Simulation summary

1. EuPdGe<sub>3</sub> (I4mm, no. 107), (100)-oriented surface, 6.6 Å film: r2SCAN surface formation energy 0.82 J/m²
2. SrCu<sub>2</sub>Se<sub>2</sub> (P-3m1, no. 164), (11-20)-oriented surface, 8.2 Å film: N12 (remark: doubtful: it includes the strain energy of another functional's geometry) surface formation energy 0.30 J/m²
3. Mg<sub>3</sub>WRh<sub>4</sub> (I4/mmm, no. 139), (100)-oriented surface, 4.3 Å film: PBEsol surface formation energy 1.75 J/m²
4. TiIrGe (Pnma, no. 62), (001)-oriented surface, 3.7 Å film: mBEEF (remark: doubtful: it includes the strain energy of another functional's geometry) surface formation energy 1.86 J/m²
5. HfIrGe (Pnma, no. 62), (100)-oriented surface, 12.9 Å film: HSE06 (remark: doubtful: it includes the strain energy of another functional's geometry) surface formation energy 2.08 J/m²
6. Y<sub>5</sub>SnS<sub>4</sub> (I4/m, no. 87), (110)-oriented surface, 12.5 Å film: WC (remark: doubtful: it includes the strain energy of another functional's geometry) surface formation energy 0.96 J/m²
7. strontium titanium oxide (P2<sub>1</sub>/m, no. 11), (100)-oriented surface, 21.5 Å film: OFR2 (remark: doubtful: it includes the strain energy of another functional's geometry) surface formation energy 0.94 J/m²
8. Ca<sub>3</sub>STe<sub>2</sub> (P-3m1, no. 164), (11-20)-oriented surface, 8.6 Å film: r2SCAN surface formation energy 0.68 J/m²
9. HfPdSi2 (Pmc21), (010) surface, 20.9 Å film: LDA (remark: doubtful: it includes the strain energy of another functional's geometry) surface formation energy 2.86 J/m²
10. MgMn<sub>2</sub>F<sub>6</sub> (R-3, no. 148), (10-11)-oriented surface, 9.2 Å film: r2SCAN+rVV10 surface formation energy 0.51 J/m²
11. SrIrCuO<sub>5</sub> (C2/c, no. 15), (110)-oriented surface, 10.1 Å film: r2SCAN surface formation energy 0.52 J/m²
12. CaY<sub>2</sub>Au<sub>2</sub>CuIn<sub>3</sub> (Amm2, no. 38), (110)-oriented surface, 7.1 Å film: r2SCAN surface formation energy 1.15 J/m²
13. Ti2NbPd (P4/mmm), (110) surface, 11.2 Å film: LDA (remark: doubtful: it includes the strain energy of another functional's geometry) surface formation energy 2.30 J/m²
14. VMoC (P3m1, no. 156), (11-20)-oriented surface, 5.9 Å film: HSEsol (remark: doubtful: it includes the strain energy of another functional's geometry) surface formation energy 3.88 J/m²
15. PtAu (P6<sub>3</sub>/mmc, no. 194), (10-10)-oriented surface, 14.5 Å film: r2SCAN+SOC surface formation energy 1.17 J/m²
16. Ag<sub>3</sub>Cu<sub>4</sub> (Cm, no. 8), (010)-oriented surface, 6.9 Å film: vdW-DF3-opt2 (remark: doubtful: it includes the strain energy of another functional's geometry) surface formation energy 1.44 J/m²
17. ordered In<sub>0.75</sub>Ga<sub>0.25</sub>P<sub>0.25</sub>Sb<sub>0.75</sub> (Cm, no. 8), (010)-oriented surface, 4.4 Å film: SevenNet-l3i5 (machine-learned potential) surface formation energy 0.34 J/m²
18. AgTeI (C2/m, no. 12), (110)-oriented surface, 11.7 Å film: TM (remark: doubtful: it includes the strain energy of another functional's geometry) surface formation energy 0.36 J/m²
19. KTlI<sub>2</sub> (R-3m, no. 166), (11-20)-oriented surface, 7.4 Å film: HSE06 surface formation energy 0.16 J/m²
20. ordered LaNiGe<sub>0.5</sub>Si<sub>0.5</sub> (P-6m2, no. 187), (11-20)-oriented surface, 6.1 Å film: HISS (remark: doubtful: it includes the strain energy of another functional's geometry) surface formation energy 1.38 J/m²
21. Sc<sub>2</sub>Fe<sub>3</sub>Cu (P6<sub>3</sub>/mmc, no. 194), (10-10)-oriented surface, 8.3 Å film: MACE-MPA-0 (machine-learned potential) surface formation energy 1.71 J/m²
22. NbRu<sub>3</sub>Ge<sub>2</sub> (P4/mmm, no. 123), (110)-oriented surface, 6.3 Å film: r2SCAN surface formation energy 1.61 J/m²
23. Hf<sub>2</sub>Zn (I4/mmm, no. 139), (100)-oriented surface, 11.2 Å film: r2SCAN+SOC (remark: doubtful: it includes the strain energy of another functional's geometry) surface formation energy 2.15 J/m²
24. MoCoNi<sub>2</sub> (Cmcm, no. 63), (001)-oriented surface, 8.3 Å film: HSE06 (remark: doubtful: it includes the strain energy of another functional's geometry) surface formation energy 2.49 J/m²